Ag4Br5F2 (C2/m, monoclinic) / r²SCAN+rVV10 / magnetic moment per atom: 0.00 μB/atom
YbInBr3 (Cmcm, orthorhombic) / r2SCAN meta-GGA / r2SCAN band gap without spin-orbit coupling: 0.40 eV
AgGaI3Br (P1) / r²SCAN+rVV10 shifted to the HSE06 gap / static index of refraction (electronic only): 2.06 / ε∞: 4.25 / n at 589 nm: 2.14 / birefringence in the long-wavelength limit: 0.052 / birefringence Δn at 589 nm: 0.063 / Abbe number: 17
Ca2(SO4)2·H2O (P31, trigonal) / r2SCAN meta-GGA / r2SCAN band gap without spin-orbit coupling: 6.45 eV
Mn5Ir (Cmmm) / r2SCAN meta-GGA / second-order elastic constant C11: 178 GPa / second-order elastic constant C12: 93.3 GPa / second-order elastic constant C13: 55.7 GPa / second-order elastic constant C22: 176 GPa / second-order elastic constant C23: 80.7 GPa / second-order elastic constant C33: 164 GPa
K3ErSc2Te6 (C2/m, monoclinic) / r²SCAN+rVV10 shifted to the HSE06 gap / refractive index at 589 nm normal to the ab plane: 2.63 / n (E ∥ b, λ = 589 nm): 3.09 / refractive index at 589 nm for light polarized along a: 3.10
Sc3ZnAl3 (Imm2) / r2SCAN meta-GGA / average Bader charge of Sc: 1.32 e / average Bader charge of Zn: -1.58 e / average Bader charge of Al: -0.79 e
Ba3Au2Al3 (Cmcm) / r2SCAN meta-GGA / imaginary dielectric function ε2 (interband only) at 3 eV: 9.5 / imaginary dielectric function ε2 (interband only) at 5 eV: 4.6
Sr2Zn4InGa3 (P-4m2, tetragonal) / r2SCAN meta-GGA / reflectance trough wavelength: 620 nm / reflectance R(λ_dip): 49 %
Na2BaCoV2O8 (P-3, trigonal) / r²SCAN+U / average cobalt spin moment with its induced spin polarisation included: 3 Bohr magnetons
iron(II) diphosphate (C2/m, monoclinic) / r²SCAN+U / magnetic moment per atom: 0.00 μB/atom
Y4RuIr2 (R-3m, rhombohedral) / r2SCAN meta-GGA / plasma frequency: 3.38 eV / square root of the mean-square Fermi velocity: 4.63 ×10⁵ m/s / figure of merit ρ0λ: 20.8 ×10⁻¹⁶ Ω m² / lowest free-carrier plasma energy: 3.03 eV / max. plasma freq.: 3.55 eV / figure of merit ρλ along the optimal transport axis: 19.0 ×10⁻¹⁶ Ω m²
ZnCo2SbO6 (P1) / r²SCAN+U / second-order elastic constant C24: 14.6 GPa / second-order elastic constant C25: 0.9 GPa / second-order elastic constant C26: 1.8 GPa / second-order elastic constant C34: 4.5 GPa / second-order elastic constant C35: -8.4 GPa / second-order elastic constant C36: 2.1 GPa
CoNSe (C2/m) / r²SCAN+rVV10 / largest sphere-integrated spin magnetisation: 1.82 Bohr magnetons
apatite-type Ba2La3Si3O12F / r2SCAN meta-GGA / Vzz at the Ba nucleus: -2.78 ×10²¹ V/m² / η of the EFG at Ba: 0.00 / magnitude of the Ba quadrupole coupling constant: 15.9 MHz / highest-frequency Ba NQR line: 7.94 MHz / Vzz at the La nucleus: 9.11 ×10²¹ V/m² / η of the EFG at La: 0.62
TaCoNiGa (F-43m, cubic) / r2SCAN meta-GGA / average Bader charge of Ta: 1.17 e / average Bader charge of Co: -0.56 e / average Bader charge of Ni: -0.65 e / average Bader charge of Ga: 0.05 e
La2Ni3RuGa4 (P-4m2, tetragonal) / r2SCAN meta-GGA / average QTAIM atomic volume of La: 21.0 Å^3 / average QTAIM atomic volume of Ni: 16.4 Å^3 / average QTAIM atomic volume of Ru: 19.9 Å^3 / average QTAIM atomic volume of Ga: 16.4 Å^3
Ba2Pd4PtBi3 (P-4m2, tetragonal) / r²SCAN+rVV10 / mean atomic volume: 24.6 Å3/atom
Sc3Co8In (P3m1, trigonal) / r2SCAN meta-GGA / spontaneous magnetization: 0.78 T / spin polarization of the density of states at the Fermi level: -41 %
CuTc2O8 (P-1) / r²SCAN+rVV10 / shear modulus of elasticity: 15.4 GPa / tensile modulus: 38.2 GPa / Poisson's coefficient ν: 0.24 / crystallographic density Dx: 4.13 g/cm³ / bulk modulus (K): 18.8 GPa / universal anisotropic index: 4.0
FeGaAl (I4mm) / r2SCAN meta-GGA / Vzz at the Al nucleus: -0.61 ×10²¹ V/m² / η of the EFG at Al: 0.30 / magnitude of the Al quadrupole coupling constant: 2.15 MHz / highest-frequency Al NQR line: 0.635 MHz
LiHgI (Cmcm, orthorhombic) / r²SCAN+rVV10 / minimum Li–I interatomic distance: 2.75 angstrom / minimum Li–Hg interatomic distance: 3.09 angstrom
Fr2NaCrCl6 (Fm-3m, cubic) / r²SCAN+U+rVV10 / E above hull: 0.0 meV per atom / crystallographic density Dx: 4.45 g/cm³ / SOC-corrected formation energy: -1.954 eV per atom
Y3Rh4 (R-3) / r2SCAN meta-GGA / imaginary dielectric function ε2 (interband only) at 3 eV: 14 / imaginary dielectric function ε2 (interband only) at 5 eV: 10